Computed values

With HSE, we obtain for trigonal Nb₃Si₅C₈ [P3m1] (at 6 GPa) a N(E) within ~0.4 eV of E_F of 0.250 states/eV per atom.